First-principles data

In7P6As (R3m) | PBEsol (remark: doubtful: the gap is so narrow that the bands may be inverted) | electron effective mass 0.03 m_0
In2Ga2P3As (Pmm2), under uniaxial strain of -2% in the [100] direction | PBEsol | electron effective mass 0.06 m_0
HfTeO4 (Cmmm) | r²SCAN (remark: doubtful) | electron effective mass 0.45 m_0
In2GaAl2N5 (R3m) | PBE+D3(BJ) | electron effective mass 0.14 m_0